When rhombohedral rubidium lithium thallium antimonide (RbLiTlSb) [#160] is calculated with r2SCAN-L, the average volume per atom is 34 Å³ per atom.

When CdHgS2 [I-42d] (+0.5% biaxial strain in the (100) plane) is calculated with DFT-PBEsol, the average volume per atom is 25 Å³ per atom.

We ran DFT-HSE06 on orthorhombic CdSnPAs [#24] and found that its average volume per atom is 27 Å³ per atom.

When Ca2MnSeO6 [I4/m] is calculated with PET-OMat-S (machine-learned potential) (remark: not the ground state), the average volume per atom is 12 Å³ per atom.

We ran DFT-PBEsol on orthorhombic lanthanum zinc arsenide (LaZnAs) [#63] and found that its average volume per atom is 22 Å³ per atom.

When MnTiF6 [Fm-3m] (+2% uniaxial strain along [111]) is calculated with MS-B86bl, the average volume per atom is 16 Å³ per atom.

When trigonal tungsten titanium nitride (W3TiN4) [#156] is calculated with DFT-r2SCAN, the average volume per atom is 12 Å³ per atom.

When Pd3Cu2In [P-6m2] is calculated with DFT (LDA), the average volume per atom is 14 Å³ per atom.

When Pd2CuZn5 [I4/mmm] is calculated with SG4, the average volume per atom is 13 Å³ per atom.

We ran GFN1-xTB (tight binding) on monoclinic Ga2Al2As3Sb [#5] (-3% biaxial strain in the (001) plane) and found that its average volume per atom is 23 Å³ per atom.

When Zn2SSe [Pmn21] is calculated with PET-OMat-S (machine-learned potential), the average volume per atom is 22 Å³ per atom.

When trigonal AlBNP [#156] (at 15 GPa) is calculated with PET-MAD-S 1.6+D3(BJ) (machine-learned potential), the average volume per atom is 10 Å³ per atom.